First-principles data

compound & symmetry & functional & density of states within about 0.2 eV of the Fermi energy [states/eV per atom] \\
\hline
Sc$_{2}$Ni$_{2}$Zn & Immm, orthorhombic & mBEEF & 0.602 \\